At the PBEsol level, a (112̄0) slab of trigonal AgCrTe₂ (P3̄m1) (4.2 Å slab) shows a D(E) averaged from about 0.2 eV below to about 0.2 eV above EF of 0.510 states/eV per atom, a spin polarization P close to the Fermi level of 99.91 % and a maximum atom-resolved spin moment of 3.125 μB.
According to PBE, a (001) slab of orthorhombic AgAs₂ (Pnnm) (9.1 Å slab) has a D(E) averaged from about 0.2 eV below to about 0.2 eV above EF of 0.406 states/eV per atom.